compound & space group & system & theory & result & measured \\
\hline
CoZr$_{4}$N$_{4}$ & No. 156 & - & r²SCAN & density 7.10 g/cm³; cohesive energy 6.64 eV/atom; states at Fermi level 0.43 per eV per atom & - \\
ZnBeO$_{2}$ & No. 92 & - & PBE & volume 9.6 Å³/atom & - \\
YTaO4 & Cmc21 & no spin & r²SCAN & density 7.05 g/cm³; cohesive energy 7.38 eV/atom & YTaO4 (phase not stated): density 7.5 g/cm³ (Nb-activated phosphor) \\
Cs$_{2}$YInF$_{6}$ & No. 225 & - & r²SCAN & volume 22.0 Å³/atom & - \\